Calculated properties

According to PBEsol, CuNaO (space group No. 139) (under biaxial strain of +2% in the (001) plane) has a harmonic average of the effective mass of holes over crystal directions of 3.709 m_e, an elastic strain energy of 4.054 meV atom⁻¹ and an average in-plane stress (tensile positive) of 2.237 GPa.
At the r²SCAN level, Mo4SeTe7 (space group No. 156) (under biaxial strain of +0.5% in the (0001) plane) shows a harmonic average of the effective mass of holes over crystal directions of 1.344 m_e.
At the r²SCAN level, Li4OS (space group No. 215) shows a harmonic average of the effective mass of holes over crystal directions of 1.671 m_e.
At the PBE+U+D3 level, CuBiC2O6 (space group R-3) shows a harmonic average of the effective mass of holes over crystal directions of 2.868 m_e.